Computed values

formula	space group	functional	remark	mixing enthalpy with respect to C2 RbTaOBr₄ and C2 RbTaOI₄ [meV atom⁻¹]
RbTaOI₂Br₂	No. 5	PBEsol	doubtful: it includes the strain energy of another functional's geometry	-0.865